{"formula": "2H-WSe2", "case": "Ni-on-W substitution, at the chemical-potential limit giving the lowest formation energy, Δμ(Ni) = -0.5 eV, Δμ(W) = -1.26 eV (elemental references)", "xc": "r2SCAN+rVV10 with HSE06 band edges", "remark": "not checked against measurements", "formation energy at the VBM for charge state +2 [eV]": 2.88, "formation energy at the VBM for charge state +1 [eV]": 2.53, "formation energy at the VBM for charge state 0 [eV]": 2.70, "formation energy at the VBM for charge state -1 [eV]": 3.41, "formation energy at the VBM for charge state -2 [eV]": 4.68, "formation energy at the VBM for charge state -3 [eV]": 6.45}
{"formula": "cubic CeO2", "case": "As interstitial defect, dopant-favourable growth limit, μ_As − μ_As(elemental) = 0 eV", "xc": "r2SCAN with HSE06 band edges", "remark": "a lower state may be missing; an unsure finite-size correction; not checked against measurements", "formation energy at the VBM for charge state +5 [eV]": -5.66, "formation energy at the VBM for charge state +4 [eV]": -3.86}
{"formula": "tetragonal TiBaO3", "case": "Zn-on-Ti substitution, at the chemical-potential limit giving the lowest formation energy, Δμ(Zn) = -2.18 eV, Δμ(Ti) = -8.88 eV (elemental references)", "xc": "r2SCAN with HSE06 band edges", "remark": "the perfect host is probably unstable at 0 K; not checked against measurements", "formation energy at the VBM for charge state 0 [eV]": 2.88, "formation energy at the VBM for charge state -2 [eV]": 3.28, "midgap formation energy [eV]": -0.02}
{"formula": "α-As2Se3", "case": "Al interstitial defect, dopant-favourable growth limit, μ_Al − μ_Al(elemental) = -2.13 eV", "xc": "r2SCAN+rVV10 with HSE06 band edges", "remark": "a lower state may be missing; not checked against measurements", "formation energy at the VBM for charge state +3 [eV]": -0.14, "formation energy at the VBM for charge state +1 [eV]": 1.27, "midgap formation energy [eV]": 2.27}
{"formula": "YAG (Y3Al5O12)", "sg": "Ia-3d", "case": "P on Al's site, on the 24d site with 4 O neighbours at a mean 1.77 Å, in the growth that favours it most, with chemical potentials relative to the elements of 0 eV for P and -2.44 eV for Al", "xc": "r2SCAN with HSE06 band edges", "remark": "not checked against measurements", "formation energy at the VBM for charge state +2 [eV]": -6.69, "formation energy at the VBM for charge state 0 [eV]": 3.60, "midgap formation energy [eV]": -0.44}
{"formula": "ZnTe", "sg": "F-43m", "case": "C on Zn's site, with the pure elements as reservoirs", "xc": "HSE06", "remark": "not checked against measurements", "formation energy at the VBM for charge state -3 [eV]": 11.38}
{"formula": "B4C", "sg": "Cm", "case": "Cl-on-C substitution, substitutional 2a site bonded to 4 B, mean bond length at the site 1.56 Å, chemical-potential limit that minimises the formation energy, μ_Cl − μ_Cl(elemental) = -1.49 eV, μ_C − μ_C(elemental) = -0.55 eV", "xc": "r2SCAN with HSE06 band edges", "remark": "not converged with the cell's size; an unsure finite-size correction; not checked against measurements", "formation energy at the VBM for charge state +3 [eV]": 3.76}
{"formula": "B-Ta2O5", "sg": "C2/c", "case": "Rh-on-Ta substitution, at the chemical-potential limit giving the lowest formation energy, Δμ(Rh) = -0.72 eV, Δμ(Ta) = -8.07 eV (elemental references)", "xc": "r2SCAN with HSE06 band edges", "remark": "not checked against measurements", "formation energy at the VBM for charge state -3 [eV]": 10.48, "midgap formation energy [eV]": 1.42}
{"formula": "polar orthorhombic HfO2", "sg": "Pca21", "case": "C interstitial defect, Δμ_i = 0 for all elements, relative to the elemental phases", "xc": "HSE06", "remark": "a lower state may be missing; not checked against measurements", "formation energy at the VBM for charge state -1 [eV]": 10.01, "formation energy at the VBM for charge state -2 [eV]": 13.86}
{"formula": "rutile TiO2", "sg": "P42/mnm", "case": "interstitial Li, in the growth that favours it most, with chemical potentials relative to the elements of -1.84 eV for Li", "xc": "r2SCAN with HSE06 band edges", "remark": "a lower state may be missing; not checked against measurements", "formation energy at the VBM for charge state +1 [eV]": -2.46, "midgap formation energy [eV]": -0.77}
{"formula": "GaAl7N8", "sg": "Cm", "case": "Mg on Ga's site, an ordered alloy, in the growth that favours it most, with chemical potentials relative to the elements of -0.85 eV for Mg and -0.27 eV for Ga", "xc": "r2SCAN with HSE06 band edges", "remark": "not checked against measurements", "formation energy at the VBM for charge state -1 [eV]": 3.18, "midgap formation energy [eV]": 0.56}
{"formula": "beta-Ga2O3", "case": "B-on-Ga substitution, Wyckoff position 4i, 4-fold coordinated by O at 1.85 Å on average, chemical potentials chosen to minimize the formation energy, μ_B = -1.44 eV and μ_Ga = -0.17 eV referenced to the elements", "xc": "r2SCAN with HSE06 band edges + a polaron self-interaction correction", "remark": "not checked against measurements", "formation energy at the VBM for charge state +1 [eV]": 0.05}
{"formula": "gamma-InSe", "sg": "R3m", "case": "I on Se's site, on the 3a site with 3 In neighbours at a mean 2.65 Å, in the growth that favours it most, with chemical potentials relative to the elements of -1.06 eV for I and -1.31 eV for Se", "xc": "r2SCAN+rVV10 with HSE06 band edges", "remark": "not checked against measurements", "formation energy at the VBM for charge state +1 [eV]": 0.07, "formation energy at the VBM for charge state -1 [eV]": 2.71, "midgap formation energy [eV]": 0.65}
{"formula": "Al7ScN8", "sg": "Cm", "case": "B-on-Sc substitution, ordered alloy, under the most favorable growth conditions for the defect, Δμ_B = -1.72 eV and Δμ_Sc = -3.33 eV relative to the elemental phases", "xc": "r2SCAN with HSE06 band edges", "remark": "the host itself is unstable; the chemical potentials are unsure; not checked against measurements", "formation energy at the VBM for charge state 0 [eV]": 0.52, "formation energy at the VBM for charge state -1 [eV]": 6.14, "formation energy at the VBM for charge state -2 [eV]": 12.06, "midgap formation energy [eV]": 0.52}
{"formula": "rhombohedral Sb2Te3", "case": "Na interstitial defect, dopant-favourable growth limit, μ_Na − μ_Na(elemental) = -1.68 eV", "xc": "r2SCAN+rVV10 with HSE06 band edges", "remark": "an unsure finite-size correction; a lower state may be missing; not checked against measurements", "formation energy at the VBM for charge state +1 [eV]": 0.56, "midgap formation energy [eV]": 0.78}
{"formula": "2H-MoS2", "sg": "P63/mmc", "case": "Cl interstitial defect, dopant-favourable growth limit, μ_Cl − μ_Cl(elemental) = -1.2 eV", "xc": "r2SCAN+rVV10 with HSE06 band edges", "remark": "a lower state may be missing; not converged with the cell's size; not checked against measurements", "formation energy at the VBM for charge state +1 [eV]": 3.36, "formation energy at the VBM for charge state -1 [eV]": 4.45, "midgap formation energy [eV]": 3.71}